[r²SCAN] orthorhombic La2Ni3Pd4 (space group No. 69): density of states within about 0.2 eV of the Fermi level = 0.717 states/eV per atom
[GGA-PBEsol] hexagonal CaPt3Si2 (space group No. 191): bulk modulus = 167 GPa
[r²SCAN] cubic ordered Hf0.25Zr0.75CoPtIn (space group No. 215), collinear uudd ordering (remark: doubtful): energy relative to the parallel start = -6.440 meV per Co atom
[HSE] orthorhombic CaIrSn2 (space group No. 63) (remark: doubtful: it includes the strain energy of another functional's geometry): energy of formation = -0.66 eV per atom
[PBE0] trigonal ordered MoS0.5Te1.5 (space group No. 156), P3m1 configuration, 18% heteroatomic pairs (remark: doubtful: it includes the strain energy of another functional's geometry): energy relative to the P3m1 order with 22% unlike pairs = 0.218 meV/atom
[LDA] monoclinic ordered InSe0.25S0.75 (space group No. 8): hole mass (harmonic mean over directions) = 0.154 m_e
[r²SCAN] tetragonal ordered GeS0.2Se0.6Te0.2 (space group No. 107): energy of formation = -0.10 eV per atom
[r²SCAN] MgZn2Hg2Te5 (space group Imm2): volume = 32.3 Å³ per atom
[r²SCAN] orthorhombic La3Ni2Sn7 (space group No. 65), -0.8% uniaxial deformation along [010] (remark: doubtful): energy relative to the unstrained cell = 0.635 meV/atom
[LDA] monoclinic Y2CBrCl (space group No. 8), chemically ordered, Cm (remark: doubtful): mean electron mass = 0.47 electron masses
[GAM] cubic Ru6CoCu (space group No. 200) (remark: doubtful: it includes the strain energy of another functional's geometry): energy of formation = 0.39 eV per atom
[MACE-MPA-0+D3(BJ) (machine-learned potential)] tetragonal Sb3Se3O2 (space group No. 139): volume = 20.9 Å³ per atom
[SCAN] rhombohedral Au2Ag3 (space group No. 166): density of states within about 0.2 eV of the Fermi level = 0.265 states/eV per atom
[GGA-PBEsol] CsRb3P2Br10 (space group Pmm2), at 1 GPa: hole mass (harmonic mean over directions) = 1.465 m_e
[SevenNet-0 (machine-learned potential)] hexagonal Ba4Pt2AuZn (space group No. 187) (remark: without LO-TO splitting): top optical phonon = 127 cm⁻¹
[HSE] monoclinic ordered MgMnS1.5Se0.5 (space group No. 12): net moment = 0.00 μB per atom